According to vdW-DF-C09, Y2InGaO6 (space group P-3m1) has a calculated energy gap of 1.1 eV. At the GGA-PBE level, nisbite (nickel diantimonide) shows a density of states N(E) averaged over approximately E_F ± 0.2 eV of 0.431 states/eV per atom, a Drude plasma energy ħω_p averaged over directions of 5.116 eV and a (ρλ)_avg over directions of 13.34 10⁻¹⁶ Ω m². According to vdW-DF-cx, silver aluminate (space group P4/mmm) (fixed AuAlO2 cell) has a density of states N(E) averaged over approximately E_F ± 0.2 eV of 0.154 states/eV per atom and an average electron speed at the Fermi level of 2.552 10⁵ m/s. According to GGA-PBE, copper tantalum selenide (space group P-43m) has a mean atomic volume of 24 Å^3/atom.